Computed values

At the PET-OMat-S (machine-learned potential) level, Sc₅IrPt₄ (space group #123) (remark: doubtful: the cell is unstable against strain in DFT) shows a single-crystal elastic constant C44 of 59.68 GPa, a polycrystalline Poisson's ratio ν (Hill average) of 0.366, a polycrystalline longitudinal elastic wave velocity vl of 4.147 km s⁻¹, a transverse acoustic velocity vT in polycrystalline form of 1.905 km s⁻¹ and a θD from elastic constants of 244.8 K.